Computed values

Q: What does PBE0-D3(BJ)//ωB97X-D3(BJ) give for gaseous BMe(NEtMe) (name: (ethylmethylamido)(methyl)boron) (remark: not checked against measurements)?
A: The vertical ionization energy is 6.97 eV and the adiabatic ionization energy is 5.59 eV.

Task: estimate the r2SCAN-D4//ωB97X-D3(BJ) result for gaseous CF2I (name: difluoroiodomethyl radical) (remark: not checked against measurements).
Answer: vertical ionization energy 9.20 eV, vertical electron affinity 0.77 eV, adiabatic electron affinity 2.30 eV and anion vertical detachment energy 3.27 eV

Task: estimate the ωB97M-V//ωB97X-D3(BJ) result for gaseous ZrF3Cl (name: chlorotrifluorozirconium).
Answer: vertical ionization energy 12.55 eV

Q: What does CCSD(T)//ωB97X-D3(BJ) give for gaseous PClBr2 (name: dibromochlorophosphine)?
A: The vertical ionization energy is 10.03 eV.

Q: What does r2SCAN-D4//ωB97X-D3(BJ) give for gaseous Y(SH)2 (name: bis(sulfanyl)yttrium) (remark: not checked against measurements)?
A: The vertical ionization energy is 6.31 eV, the adiabatic ionization energy is 6.08 eV, the vertical electron affinity is 1.15 eV, the adiabatic electron affinity is 1.24 eV and the anion vertical detachment energy is 1.28 eV.

Q: What does B2GP-PLYP-D3(BJ)//ωB97X-D3(BJ) give for gaseous Sn(OtBu) (name: (tert-butoxo)tin) (remark: not checked against measurements)?
A: The vertical ionization energy is 6.39 eV, the adiabatic ionization energy is 6.14 eV, the vertical electron affinity is 0.69 eV, the adiabatic electron affinity is 0.85 eV and the anion vertical detachment energy is 0.93 eV.

Q: What does B2GP-PLYP-D3(BJ)//ωB97X-D3(BJ) give for gaseous RhOBr2 (name: dibromooxorhodium) (remark: not checked against measurements)?
A: The vertical ionization energy is 9.80 eV, the adiabatic ionization energy is 9.77 eV, the vertical electron affinity is 2.64 eV and the adiabatic electron affinity is 3.31 eV.

Task: estimate the ωB97M-V//ωB97X-D3(BJ) result for gaseous GaF3(CO) (name: carbonyltrifluorogallium) (remark: not checked against measurements; unsure, as CCSD(T) disagrees).
Answer: vertical ionization energy 14.12 eV

Q: What does ωB97M-V//ωB97X-D3(BJ) give for gaseous InMe2Et (name: ethyldimethylindium) (remark: not checked against measurements)?
A: The vertical ionization energy is 8.65 eV, the adiabatic ionization energy is 7.60 eV, the adiabatic electron affinity is 0.24 eV and the anion vertical detachment energy is 0.99 eV.

Task: estimate the B2GP-PLYP-D3(BJ)//ωB97X-D3(BJ) result for gaseous C2H5Cl (name: chloroethane).
Answer: vertical ionization energy 11.02 eV and adiabatic ionization energy 10.81 eV

Task: estimate the ωB97M-V//ωB97X-D3(BJ) result for gaseous VMe3 (name: trimethylvanadium) (remark: not checked against measurements).
Answer: vertical ionization energy 8.02 eV, adiabatic ionization energy (the cation is rearranged) 6.51 eV, vertical electron affinity 0.74 eV, adiabatic electron affinity 1.09 eV and anion vertical detachment energy 1.28 eV

Task: estimate the B2GP-PLYP-D3(BJ)//ωB97X-D3(BJ) result for gaseous ReO2Br (name: bromodioxorhenium) (remark: not checked against measurements; spin-contaminated).
Answer: vertical ionization energy 10.10 eV

Task: estimate the ωB97M-V//ωB97X-D3(BJ) result for gaseous SH(OMe) (name: hydrido(methoxo)sulfur) (remark: not checked against measurements).
Answer: vertical ionization energy 9.58 eV, adiabatic ionization energy 8.82 eV and adiabatic electron affinity 0.21 eV

Task: estimate the B2GP-PLYP-D3(BJ)//ωB97X-D3(BJ) result for gaseous Sn(acac) (name: (acetylacetonato)tin) (remark: not checked against measurements).
Answer: vertical ionization energy 5.74 eV, adiabatic ionization energy 5.56 eV and vertical electron affinity -0.03 eV

Task: estimate the ωB97M-V//ωB97X-D3(BJ) result for gaseous ZnEt(OtBu) (name: (tert-butoxo)(ethyl)zinc) (remark: not checked against measurements).
Answer: vertical ionization energy 9.05 eV and adiabatic ionization energy 8.63 eV

Q: What does B2GP-PLYP-D3(BJ)//ωB97X-D3(BJ) give for gaseous WCl5(NHMe2) (name: pentachloro(dimethylamine)tungsten) (remark: not checked against measurements)?
A: The vertical ionization energy is 7.86 eV, the adiabatic ionization energy is 7.76 eV, the vertical electron affinity is 2.77 eV, the adiabatic electron affinity is 3.04 eV and the anion vertical detachment energy is 3.21 eV.

Task: estimate the B2GP-PLYP-D3(BJ)//ωB97X-D3(BJ) result for gaseous MoO2(acac)2 (name: bis(acetylacetonato)dioxomolybdenum) (remark: not checked against measurements).
Answer: vertical ionization energy 8.79 eV, adiabatic ionization energy 8.13 eV, vertical electron affinity 0.16 eV, adiabatic electron affinity 1.00 eV and anion vertical detachment energy 1.37 eV

Task: estimate the B2GP-PLYP-D3(BJ)//ωB97X-D3(BJ) result for gaseous ZrCp(NH2)3 (name: triamido(cyclopentadienyl)zirconium) (remark: not checked against measurements).
Answer: vertical ionization energy 8.53 eV and adiabatic ionization energy 7.76 eV

Task: estimate the B2GP-PLYP-D3(BJ)//ωB97X-D3(BJ) result for gaseous SbOF (name: fluorooxoantimony) (remark: not checked against measurements).
Answer: vertical ionization energy 10.93 eV, adiabatic ionization energy 10.49 eV, vertical electron affinity 1.35 eV, adiabatic electron affinity 1.57 eV and anion vertical detachment energy 1.61 eV

Q: What does B2GP-PLYP-D3(BJ)//ωB97X-D3(BJ) give for gaseous RuCl3Br (name: bromotrichlororuthenium) (remark: not checked against measurements; a ground state's spin is unsure)?
A: The vertical ionization energy is 9.12 eV, the adiabatic ionization energy is 9.13 eV and the adiabatic electron affinity is 3.82 eV.

Q: What does ωB97M-V//ωB97X-D3(BJ) give for gaseous PtBr (name: platinum monobromide) (remark: not checked against measurements; includes a large, rough spin-orbit shift)?
A: The vertical ionization energy is 9.32 eV.

Task: estimate the r2SCAN-D4//ωB97X-D3(BJ) result for gaseous PbI4 (name: lead tetraiodide) (remark: not checked against measurements).
Answer: vertical ionization energy 8.96 eV, adiabatic ionization energy 8.89 eV and adiabatic electron affinity 3.82 eV

Q: What does PBE0-D3(BJ)//ωB97X-D3(BJ) give for gaseous cyclohexanone?
A: The vertical ionization energy is 9.01 eV and the adiabatic ionization energy is 8.82 eV.

Q: What does r2SCAN-D4//ωB97X-D3(BJ) give for gaseous POBr3 (name: tribromooxophosphorus) (remark: not checked against measurements)?
A: The vertical ionization energy is 10.42 eV, the adiabatic ionization energy is 10.31 eV, the vertical electron affinity is 1.10 eV, the adiabatic electron affinity is 2.46 eV and the anion vertical detachment energy is 3.37 eV.